NiH$_{3}$IO$_{6}$·6H$_{2}$O [Pc, #7] | r²SCAN+rVV10 | density-of-states mass of conduction electrons: 0.77 mₑ | 300 K effective density of conduction-band states N$_{C}$: 1.7e+19 cm^-3 | ΔE to next CB (same spin): 0.43 eV | energy of the opposite-spin conduction band minimum above the CBM: 0.01 eV | hole effective mass: 49 mₑ | m$_{h}$* (DOS): 14 mₑ
Tl$_{2}$CeMgSe$_{4}$ [P2/m, #10] | r²SCAN+rVV10 | density-of-states mass of conduction electrons: 27 mₑ | 300 K effective density of conduction-band states N$_{C}$: 3.6e+21 cm^-3 | energy difference between the first and second conduction bands: 0.00 eV | hole effective mass: 0.69 mₑ | m$_{h}$* (DOS): 0.99 mₑ | N$_{V}$ (300 K): 2.5e+19 cm^-3
CsAlTe3 [P21/c] | r²SCAN+rVV10 | density-of-states mass of conduction electrons: 2.2 mₑ | 300 K effective density of conduction-band states N$_{C}$: 8.3e+19 cm^-3 | energy difference between the first and second conduction bands: 0.01 eV | hole effective mass: 1.0 mₑ | m$_{h}$* (DOS): 1.2 mₑ | N$_{V}$ (300 K): 3.2e+19 cm^-3
Sr$_{3}$GeO$_{5}$ [I4/mcm, #140] | r2SCAN | density-of-states mass of conduction electrons: 0.41 mₑ | 300 K effective density of conduction-band states N$_{C}$: 6.7e+18 cm^-3 | energy difference between the first and second conduction bands: 1.57 eV | hole effective mass: 2.0 mₑ | m$_{h}$* (DOS): 10 mₑ | N$_{V}$ (300 K): 8.2e+20 cm^-3
Ba$_{2}$SeF$_{2}$ [I4/mmm, #139] | r²SCAN+rVV10 | density-of-states mass of conduction electrons: 0.90 mₑ | 300 K effective density of conduction-band states N$_{C}$: 2.2e+19 cm^-3 | energy difference between the first and second conduction bands: 0.17 eV | hole effective mass: 1.2 mₑ | m$_{h}$* (DOS): 8.1 mₑ | N$_{V}$ (300 K): 5.7e+20 cm^-3
K2NiSnO4 [C2] | r²SCAN+U | density-of-states mass of conduction electrons: 0.27 mₑ | 300 K effective density of conduction-band states N$_{C}$: 3.5e+18 cm^-3 | ΔE to next CB (same spin): 1.14 eV | energy of the opposite-spin conduction band minimum above the CBM: 0.06 eV | hole effective mass: 2.8 mₑ | m$_{h}$* (DOS): 2.3 mₑ
C$_{4}$H$_{12}$AgNSe$_{5}$ [Cc, #9] | r²SCAN+rVV10 | density-of-states mass of conduction electrons: 2.4 mₑ | 300 K effective density of conduction-band states N$_{C}$: 9.5e+19 cm^-3 | energy difference between the first and second conduction bands: 0.08 eV | hole effective mass: 3.0 mₑ | m$_{h}$* (DOS): 5.8 mₑ | N$_{V}$ (300 K): 3.5e+20 cm^-3
K$_{2}$AgAsCl$_{6}$ [R-3, #148] | r²SCAN+rVV10 | density-of-states mass of conduction electrons: 1.1 mₑ | 300 K effective density of conduction-band states N$_{C}$: 3e+19 cm^-3 | energy difference between the first and second conduction bands: 1.50 eV | hole effective mass: 0.49 mₑ | m$_{h}$* (DOS): 1.3 mₑ | N$_{V}$ (300 K): 3.6e+19 cm^-3
AuCrGeS$_{3}$ [Cmcm, #63] | r2SCAN | density-of-states mass of conduction electrons: 1.7 mₑ | 300 K effective density of conduction-band states N$_{C}$: 5.6e+19 cm^-3 | ΔE to next CB (same spin): 0.46 eV | hole effective mass: 2.2 mₑ | m$_{h}$* (DOS): 3.8 mₑ | N$_{V}$ (300 K): 1.8e+20 cm^-3
Ag2HgSiSe2S2 [Fmm2] | r2SCAN | density-of-states mass of conduction electrons: 0.14 mₑ | 300 K effective density of conduction-band states N$_{C}$: 1.4e+18 cm^-3 | energy difference between the first and second conduction bands: 2.21 eV | hole effective mass: 0.84 mₑ | m$_{h}$* (DOS): 1.4 mₑ | N$_{V}$ (300 K): 4e+19 cm^-3
CH2N5Rb [Pnma] | r²SCAN+rVV10 | density-of-states mass of conduction electrons: 15 mₑ | 300 K effective density of conduction-band states N$_{C}$: 1.5e+21 cm^-3 | energy difference between the first and second conduction bands: 0.00 eV | hole effective mass: 13 mₑ | m$_{h}$* (DOS): 10 mₑ | N$_{V}$ (300 K): 8.3e+20 cm^-3
Cs$_{2}$TlMoBr$_{6}$ [Fm-3m, #225] | r²SCAN+U+rVV10 | density-of-states mass of conduction electrons: 6.3 mₑ | 300 K effective density of conduction-band states N$_{C}$: 3.9e+20 cm^-3 | ΔE to next CB (same spin): 0.00 eV | hole effective mass: 0.47 mₑ | m$_{h}$* (DOS): 1.1 mₑ | N$_{V}$ (300 K): 3e+19 cm^-3
tetragonal Ag$_{2}$CdI$_{4}$ [I-42m, #121] | r²SCAN+rVV10 | density-of-states mass of conduction electrons: 0.27 mₑ | 300 K effective density of conduction-band states N$_{C}$: 3.5e+18 cm^-3 | energy difference between the first and second conduction bands: 1.53 eV | hole effective mass: 1.0 mₑ | m$_{h}$* (DOS): 1.8 mₑ | N$_{V}$ (300 K): 6.2e+19 cm^-3
Cs$_{2}$PdBr$_{2}$F$_{2}$ [Pmm2, #25] | r²SCAN+rVV10 | density-of-states mass of conduction electrons: 2.3 mₑ | 300 K effective density of conduction-band states N$_{C}$: 9e+19 cm^-3 | energy difference between the first and second conduction bands: 3.55 eV | hole effective mass: 5.2 mₑ | m$_{h}$* (DOS): 7.3 mₑ | N$_{V}$ (300 K): 4.9e+20 cm^-3
Lu$_{4}$Al$_{2}$O$_{9}$ [P2$_{1}$/c, #14] | r2SCAN | density-of-states mass of conduction electrons: 0.42 mₑ | 300 K effective density of conduction-band states N$_{C}$: 6.8e+18 cm^-3 | energy difference between the first and second conduction bands: 1.18 eV | hole effective mass: 14 mₑ | m$_{h}$* (DOS): 15 mₑ | N$_{V}$ (300 K): 1.4e+21 cm^-3
RbTl3Br4 [Cmmm] | r²SCAN+rVV10 | density-of-states mass of conduction electrons: 0.65 mₑ | 300 K effective density of conduction-band states N$_{C}$: 1.3e+19 cm^-3 | energy difference between the first and second conduction bands: 0.28 eV | hole effective mass: 0.45 mₑ | m$_{h}$* (DOS): 0.68 mₑ | N$_{V}$ (300 K): 1.4e+19 cm^-3